the gas-phase dissociation ZrH3(SH) → ZrH3 + SH; PBE0-D3(BJ)//ωB97X-D3(BJ) (remark: not checked against measurements); bond dissociation energy (BDE) at 0 K 3.99 eV
rhodium, Li_Rh; r2SCAN (remark: the same calculation in PBEsol missed its lab check); relaxation volume ΔV_rel -1.9 Å^3; dE_f/dε for biaxial strain in the (111) plane, tension positive 48 meV/%; strain coefficient of the formation energy for uniaxial stress along [100], tension positive 13 meV/%
interstitial H near the interface of amorphous Al2O3 on amorphous InGaZn4O7, 2.2 Å into the amorphous InGaZn4O7 from interface 1, bonded to 1 O at charge +1, bonded to 2 Ga at charge -1; HISS (remark: one site in one model; one charge is only metastable; the glass itself may hold the carrier; the same calculation in HSE06 missed its lab check); ε(+1/-1) − E_VBM, a-InGaZn4O7 4.15 eV
the gas-phase dissociative electron attachment e⁻ + Rh(Me-amd)(cod) → Rh(cod)⁻ + Me-amd, Me-amd: N,N'-dimethylacetamidinato, cod: 1,5-cyclooctadiene; r2SCAN-D4//ωB97X-D3(BJ) (remark: not checked against measurements; a ground state's spin is unsure); minimum energy thermochemically required for the reaction at 0 K 3.71 eV
hydroxylated monoclinic HfO2(-111) with 2.3×10¹⁴ cm⁻² terminal and 2.3×10¹⁴ cm⁻² bridging OH groups, reaction O-Hf(NEtMe)3* → O-Hf(NEtMe)(NMeCHMe)* + HNEtMe (hydrogen transfer between ligands; following O-H* + Hf(NEtMe)4 → O-Hf(NEtMe)3* + HNEtMe; the grafted Hf is bonded to two O of the surface), 1.31 nm² cell; rev-vdW-DF2//r2SCAN+rVV10 (remark: not checked against measurements); activation energy from the start of the reaction path 1.49 eV; reverse reaction barrier relative to the adsorbed product state 0.41 eV; overall activation energy, largest rise from any state to a later one, with desorption included 2.19 eV
4H-silicon carbide, Co_Si, 4H polytype, charge -1, spin 2, on the hexagonal site of Si, about Cs symmetry, nucleus: C with 3 Si at 1.84 to 1.85 Å and 1 Co at 2.00 Å, 2.0 Å from the atom with the most spin; PBEsol on HSE06 geometries (remark: the ground state is unsure; not a gapped ground state in this method); isotropic ¹³C hyperfine coupling constant 7.81 MHz; anisotropic ¹³C HFC A_aniso (A∥ = A_iso + 2A_aniso) 3.40 MHz; N↑ − N↓ in the atom's Voronoi cell 0.195 electrons
a-SiO2 with an OH site density of 4.1 sites/nm², reaction O-H* + Hf(NMe2)4 → O-Hf(NMe2)3* + HNMe2 (Hf(NMe2)4 = tetrakis(dimethylamido)hafnium) at a full inhibitor layer of butyl(dimethylamino)dimethylsilane (bound by SiMe2(nBu)(NMe2) + H* → SiC6H15* + C2H7N; 2.1 per nm²), 1.45 nm² cell, gas at 10 Pa; transition-state theory on r2SCAN+rVV10 (remark: not checked against measurements; from a constrained structure, not a true saddle; one patch of a glass that a learned potential made; the slab has a lower form; the true top may be higher; with estimated vibrations); log10 of the net turnover frequency in s⁻¹ at 150 °C, neglecting competing reactions -8.1; log10 of the net turnover frequency in s⁻¹ at 250 °C, neglecting competing reactions -7.6; log10 of the net turnover frequency in s⁻¹ at 350 °C, neglecting competing reactions -7.2
SF4 adsorbate on a bare silicon (100) substrate, p(2×2) buckled-dimer surface, coverage 0.85 per nm², reacted: split into SF (on Si) and 3 × F (on Si), 3 S-F bonds opened; RPBE-D3//r2SCAN+rVV10 (remark: the same calculation in r2SCAN+rVV10 missed its lab check; other products may be lower); energy of reactive adsorption from the gas phase, negative for exothermic adsorption -7.97 eV
organosilicate glass (SiCOH) with CH2 as a quarter of its bridges (modelled as Si32C16O48H32), reaction Si-O + H2 → Si-H + H-O of one molecule with one Si-O bond, at one 1.63 Å bond picked for a low transition state, with the attacked Si bonded to 3 O and 1 C, and the leaving O to 2 Si at an angle of 127° to the bond; transition-state theory on r2SCAN+rVV10 (remark: not checked against measurements; the glass is a bond-switching model; the highest of 2 saddles; no tunnelling or back reaction); pre-exponential factor including the ZPE term at 900 °C (log10 of the value in s⁻¹) 10.7
substitutional Y on the Hf site with a paired O vacancy at the 180° domain boundary on the (010) plane in polar Pca2₁ HfO2, with the tetragonal pattern kept and the polar layers in register, charge +1, defect at (0, 0, 0) and (0.25, -0.25, 0.25) of the non-polar parent's cell, 3-fold O site, one defect per 53 Å² of wall; r2SCAN+rVV10 (remark: not checked against measurements; uncorrected for its images' field, which can attract the wall); absolute difference in defect energy between the two domains 0.078 eV
Ba-doped tetragonal (P42/nmc) HfO2 with Ba on 3.12% of cation sites and compensating vacancies on 1.56% of O sites, clamped to the polar phase's (001) plane at -2% biaxial strain, in its own lowest orientation, one quasi-random Hf31BaO63 cell; PBEsol (remark: the same calculation in r2SCAN+rVV10 missed its lab check; the tetragonal cell is distorted, and is tetragonal only on average); ΔE vs. polar Pca21 film 50.4 meV per formula unit
bcc W(100) under a thin melt-quenched TiN layer, layer of 44 atoms per nm², mean of 2 samples, 161 Å² surface cell; LAK + Boltzmann transport (remark: the same calculation in r2SCAN missed its lab check; a learned potential made the layer; the bare face reconstructs in this cell; so thin a layer can crystallize, which makes the result depend on the cell; a lower electronic state was found but not used); drift-momentum loss fraction 1 − p on electron scattering (specular = 0) 0.774; surface-scattering contribution to the resistivity–thickness product per surface, thick-film limit 17.74 μΩ cm nm
the reaction Mo(OH)Cl4* → MoCl4* + OH* on Si-terminated hexagonal MoSi2(10-11); harmonic transition-state theory on optB88-vdW//rev-vdW-DF2 (remark: the same calculation in rev-vdW-DF2 missed its lab check on barriers; the surface itself rearranges); log10(kf/s⁻¹) at 200 °C 6.2; log10(kf/s⁻¹) at 300 °C 7.6; log10(kf/s⁻¹) at 400 °C 8.5; log10 of the reverse rate constant in s⁻¹ at 300 °C, per site at unit coverages 5.9
reaction Ti(N(CH3)2)3(Cp)* + H* → Ti(N(CH3)2)3* + CpH* on Si-terminated C54-TiSi2(111); RPBE//rev-vdW-DF2 (remark: the saddle is only one stage's, and another may be higher; DFT didn't follow the whole path); Ea relative to separately adsorbed reactants 1.96 eV
low-density a-InGaZnO4 (ρ = 4.75 g/cm³), O atom (bonded to 3 In and 1 Zn; 3.35 Å from the defect) at an O vacancy (charge +2; the missing O was bonded to 2 In and 1 Zn; nearest metals In at 2.2 Å, Zn at 2.3 Å, In at 2.4 Å, Ga at 3.2 Å and In at 3.5 Å); r2SCAN (remark: not checked against measurements; a learned potential made the glass; includes a lasting rearrangement of the glass; without the cell's charged background, about 0.2 eV higher per unit of positive charge; with the core hole its sign may differ); ΔEB(O 1s, initial state) with respect to the pristine-film O average 0.14 eV; initial-state contribution to the O 1s binding energy shift, referenced to the same atom with no defect present -0.65 eV
the reaction MoO(OH)I2* → MoO2I2* + H* on Mo(321); optB88-vdW//rev-vdW-DF2 (remark: this method puts whole depositions too far uphill; a bond is so stretched that an adsorbate may be little more than its pieces); ΔEr (each adsorbed species calculated separately) -0.73 eV
adsorbed Pd cluster of size n = 6 on W(110), lowest form found, unreacted with the surface; RPBE (remark: the same calculation in r2SCAN+rVV10 missed its lab check); energy released per atom when isolated adatoms aggregate into the cluster (positive if exothermic) 0.05 eV; energy to remove one atom from the cluster as an isolated adatom 0.06 eV; Eb/n relative to isolated gas-phase atoms (positive = bound) 4.02 eV; splitting energy into 4-atom + 2-atom adsorbed clusters 0.12 eV; splitting energy into 3-atom + 3-atom adsorbed clusters 0.13 eV
gas-phase dissociative ionization e⁻ + ZrCpCl → ZrCl⁺ + Cp + 2 e⁻; CCSD(T)//ωB97X-D3(BJ) (remark: not checked against measurements); minimum energy thermochemically required for the reaction at 0 K 11.69 eV
Cu2O(100) with a bridging OH density of 5.6 nm⁻², as a model of the native oxide on Cu, reaction Ru(C6H6)(chd) → Ru(C6H6)* + chd (Ru(C6H6)(chd) = (benzene)(1,3-cyclohexadiene)ruthenium), 1.43 nm² cell; optB88-vdW//r2SCAN+rVV10 (remark: r2SCAN+rVV10 missed its lab check on barriers; a lower path may exist; from a constrained structure, not a true saddle); activation energy Ea referenced to the adsorbed state 2.59 eV; energy of the transition state with respect to the separated reactants 1.62 eV
a-Ta2O5 with an OH site density of 4.7 sites/nm², reaction Ru(tmm)(CO)3 → Ru(tmm)(CO)2* + CO (Ru(tmm)(CO)3 = tricarbonyl(trimethylenemethane)ruthenium) at a full inhibitor layer of acetylacetone (enol) (bound by Hacac + OH* → C5H7O2* + H2O; 3.1 per nm²), 1.27 nm² cell, gas at 10 Pa; transition-state theory on ωB97M-V//r2SCAN+rVV10 (remark: not checked against measurements; an unconfirmed saddle; one patch of a glass that a learned potential made; the slab has a lower form; with estimated vibrations); activation energy of the reaction from the adsorbed state, from the local Arrhenius slope at 250 °C 1.80 eV; base-10 logarithm of the unimolecular rate constant from the adsorbed state in s⁻¹ at 250 °C -4.6; log10 kr (reverse reaction, kr in s⁻¹) at 250 °C 7.3; base-10 logarithm of the reactive sticking coefficient, 250 °C -15.8
amorphous In-Ga-Zn oxide (In:Ga:Zn = 4:1:1), O atom (neighbours In at 2.11 Å (which has 4 O), In at 2.14 Å (5 O), In at 2.29 Å (6 O), In at 2.37 Å (6 O); 2.54 Å from the defect) at an O vacancy (charge +1; the missing O was bonded to 4 In; nearest metals In at 2.2 Å, In at 2.3 Å, In at 2.5 Å, In at 2.7 Å and Ga at 3.3 Å); r2SCAN (remark: a learned potential made the glass; it may ionize in a larger cell; this form is never the stable one in HSE06); s-projected atomic spin population (PAW sphere) 0.007 electrons; p component of the local spin magnetization in the PAW sphere 0.046 electrons
bare Al(111) slab, Cl atom (bonded to Al of the surface) of adsorbed atomic Cl, coverage 0.91 per nm²; PBEsol ΔSCF on r2SCAN+rVV10 geometries (remark: not checked against measurements); chemical shift of the chlorine 2p3/2 binding energy relative to chlorine bonded to hydrogen in HCl vapour, corrected by adding the work function of the adsorbate-free surface -5.09 eV
Cl-loss channel forming BCl(NH2)⁻ in DEA to gaseous BCl2(NH2); r2SCAN-D4//ωB97X-D3(BJ) (remark: not checked against measurements); minimum energy thermochemically required for the reaction at 0 K 4.59 eV
gas-phase formation of MoO2(CH3)F and Al(CH3)2F from MoO2F2 and Al(CH3)3 via ligand exchange; ωB97X-D3(BJ); reacting Mo-F bond length in reactant 1 1.84 angstrom; Mo-F Mayer BO (reacting bond, reactant 1) 0.82; Hirshfeld partial charge on the Mo atom of the first reactant 1.10 e; R_Al–C (reacting bond in reactant 2) 1.96 angstrom; MBO of the reacting Al–C bond in reactant 2 1.05; q(Al) (Hirshfeld, second reactant) 0.59 e